Calculated properties

| Crystal | Symmetry | Method | Result | experiment |
|---|---|---|---|---|
| BaTiSe3 | Cc | r²SCAN+rVV10 | energy offset between the first and second valence bands 0.20 eV | - |
| CaBi₂HfO₆ | R3 | r2SCAN | basal-plane hole effective mass 7.9 m₀; c-axis hole mass mh,c 10 m₀ | - |
| V₄Mo₃Pd | P4/mmm | r2SCAN | abs. cross section per particle volume (small sphere in water, 400–700 nm) 9.7 μm²/μm³; abs. cross section per particle volume (small sphere in water, 700–1350 nm) 2.5 μm²/μm³ | - |
| BaHoAgSe₂S | Cmcm | r²SCAN+rVV10 | average electron effective mass 0.59 m₀ | - |
| AuSnAsTe₃ | P2₁/m | r²SCAN+rVV10 | enthalpy of formation -0.03 eV atom⁻¹ | - |
| V4C2PS | P-6m2 | r2SCAN | bare Drude plasma energy 4.02 eV; minimum Drude plasma frequency over polarization directions 3.95 eV; lowest bulk plasmon energy 23.44 eV; fraction of incident sunlight absorbed by an opaque specimen 42 %; visible transmittance T_vis at a film thickness of 10 nm 26 %; hyperbolic bandwidth 0.00 eV | - |
| KF | Fm3̄m | r2SCAN | bulk modulus B 35 GPa | bulk modulus 31.6 GPa (NaCl structure, 298 K, from single-crystal elastic constants) |
| NaTl2CrBr6 | P21/c | r²SCAN+U+rVV10 | occupied Br 4p band centre relative to the VBM -1.88 eV | - |
| C₈H₂₀N₁₀Ni | P2₁/c | HSE06 | calculated direct band gap 4.65 eV; calculated band gap in the presence of spin-orbit coupling 4.62 eV | - |
| PbPtCrO₆ | P3̄1c | r2SCAN | electron DOS effective mass 5.2 m₀; NC (300 K) 2.9e+20 cm⁻³; CB1–CB2 separation within the CBM spin channel 0.00 eV; effective hole mass 4.6 m₀; valence band DOS mass 6.6 m₀; NV (300 K) 4.3e+20 cm⁻³ | - |
| Sr₄MgRh | C2/c | r2SCAN | density of states at the Fermi energy 0.71 per eV per atom | - |
| Ca₂Mg₅Pt₃ | Cmc2₁ | r2SCAN | partial DOS of Ca 3d states at EF per eV and Ca atom 0.43; partial DOS of Pt 5d states at EF per eV and Pt atom 0.14 | - |
| Y₃RhTe | P2₁/m | r²SCAN+rVV10 | abs. cross section per particle volume (small sphere in water, 400–700 nm) 18 μm²/μm³; abs. cross section per particle volume (small sphere in water, 700–1350 nm) 9.1 μm²/μm³ | - |
| CuPd₂Cl₆ | C2/c | r²SCAN+U+rVV10 | total magnetic moment per atom 0.00 μ_B/atom | - |
| C₃₂H₁₈F₄ | P1̄ | r²SCAN+rVV10 | energy above hull (E_hull) 193 meV/atom; cohesive energy of the solid 5.55 eV atom⁻¹; crystal density 1.54 g/cc | - |
| ZrRh₂Si₂ | I4/mmm | r2SCAN | partial DOS of Zr 4d states at EF per eV and Zr atom 0.73; partial DOS of Rh 4d states at EF per eV and Rh atom 0.30; partial DOS of Si 3p states at EF per eV and Si atom 0.13 | - |
| SrY₂Si₆ | P6/mmm | r2SCAN | average net Bader charge per Sr atom 1.27 e; average net Bader charge per Y atom 1.64 e; average net Bader charge per Si atom -0.76 e | - |
| TiRh | Cmcm | r2SCAN | average net Bader charge per Ti atom 1.48 e; average net Bader charge per Rh atom -1.48 e | - |
| Cu9O2(SeO3)4Cl6 | P1 | r²SCAN+U | Weiss temperature θW -33 K | - |
| Rb₂PuI₄Br₂ | C2/m | r²SCAN+rVV10 | NN Pu–Br separation 2.74 Å; NN Pu–I separation 2.99 Å; NN Rb–Br separation 3.45 Å | - |
| YbCdSn | P6̄2m | r2SCAN | Cd-site Vzz -2.89 ×10²¹ V/m²; Cd quadrupolar asymmetry parameter ηQ 0.02 | - |
| Sc7CCl12 | R3 | r2SCAN | plasma frequency ωp 0.66 eV; root mean square (RMS) electron velocity on the Fermi surface 1.15 ×10⁵ m/s; resistivity–mean free path product (ρλ) 136 ×10⁻¹⁶ Ω m²; ħω_p,min 0.59 eV; largest principal value of ωp 0.78 eV; resistivity × MFP along the best axis 104 ×10⁻¹⁶ Ω m² | - |
| Sr₂Pt₄AgAs₃ | P4̄m2 | r2SCAN | volume 20.2 Å^3/atom | - |
| Mg₂CrRh₉ | P4/mmm | r2SCAN | density of states at the Fermi energy 0.91 per eV per atom | - |